* first transition state in the aqueous oxidation of the Ge-H bond of Ge(GeH3)F2-H (a cluster model of germanium) by peracetic acid, 3 further explicit waters, etchant at 1 mol/L, multistep oxidation; at this point: Ge-O forms and H transfer: B3LYP-D4/C-PCM d(Ge–H) for the bond to the leaving group 1.532 Å, imaginary frequency magnitude 440 cm-1, Ge···O distance for the bond being formed 2.248 Å, angle between the forming bond and the leaving-group bond 80 °
* gas-phase formation of GeH3OOH and H2 from GeH4 and H2O2 by protonolysis: ωB97X-D3(BJ) r(Ge–H) of the reacting bond in the first reactant 1.53 Å, Mayer bond order of the first reactant's reacting germanium–hydrogen bond 0.96, net charge on the Ge atom in reactant 1 by Hirshfeld partitioning 0.24 e, r(H-O) for the reacting bond of reactant 2 0.97 Å, Mayer bond order of the second reactant's reacting hydrogen–oxygen bond 0.98